Simulation summary

compound & space group & functional & remark & ω_max(Γ) [1/cm] \\
\hline
SrCa₅S₆ & C2/m & DFT-r2SCAN & without LO-TO splitting & 272 \\